| compound | case | theory | remark | result |
|---|---|---|---|---|
| hydroxylated α-cristobalite SiO₂(101) (single silanols, 4.9 OH/nm²) | C atom (in C8H21HfN2O; bonded to 2 H, N and C; one of 4 alike) of the adsorbed product of the step O-Hf(NEt2)3* + H2O → O-Hf(NEt2)2(OH)* + HNEt2 (earlier: Hf(NEt2)4 binds at O-H and loses NEt2 as HNEt2), coverage 0.61 per nm² | r²SCAN ΔSCF on r²SCAN+rVV10 geometries | not checked against measurements; the product may have lower forms | core-level C 1s binding-energy shift (relative to C bonded to 2 H, N and C in gaseous Hf(NEt2)4, a mean over 8 such atoms) -0.13 eV; initial-state part of the C 1s shift (relative to C bonded to 2 H, N and C in gaseous Hf(NEt2)4, a mean over 8 such atoms) 0.33 eV; final-state (screening) part of the C 1s shift (relative to C bonded to 2 H, N and C in gaseous Hf(NEt2)4, a mean over 8 such atoms) -0.46 eV |
| fluorinated monoclinic HfO2(-111), with 18.3 F per nm² | C atom (bonded to H and 2 C; one of 3 alike) of intact adsorbed pyridine, coverage 0.76 per nm² | r²SCAN ΔSCF on r²SCAN+rVV10 geometries | not checked against measurements; the surface is metastable, as it has a lower form; a bond of the surface opens | core-level C 1s binding-energy shift relative to C bonded to H and 2 C in gaseous pyridine, a mean over 3 such atoms 0.59 eV; initial-state part of the C 1s shift (relative to C bonded to H and 2 C in gaseous pyridine, a mean over 3 such atoms) 1.63 eV; final-state (screening) part of the C 1s shift (relative to C bonded to H and 2 C in gaseous pyridine, a mean over 3 such atoms) -1.04 eV |